Computed values

Na(O2)F2 (space group P-1, triclinic) by r2SCAN+rVV10 shifted to the HSE06 gap -> direct absorption at 589 nm 25 per μm
Ag2VO2(AsO4) (space group P-1), interstitial O, in the growth that favours it most by r2SCAN with HSE06 band edges -> formation energy with Fermi level at valence band top (charge 0) 2.38 eV
Ti3TaO8 (space group P2, monoclinic) by r²SCAN -> magnetic moment 0.00 μB per atom
cubic K2PtBr6 (space group Fm-3m) by HSE06 + SOC -> undoped Seebeck coefficient with scattering by density of states (900 K) -1047 μV/K